DFT results

r2SCAN+rVV10 gives an unsupported (100) nanosheet comprising 6 cationic layers of antipolar Pbca-Hf0.5Zr0.5O2 (indexed using lattice parameters 10.0, 5.2 and 5.1 Å, alternating planes of hafnium and zirconium, uptake of 1 H2O per 27 Å² cell on each face) (remark: not checked against measurements; the bare film is only metastable; sensitive to the arrangement of H) a Δ(E_vac − E_VBM) relative to the bare film (bulk VBM, mean of the two faces) of -0.87 eV.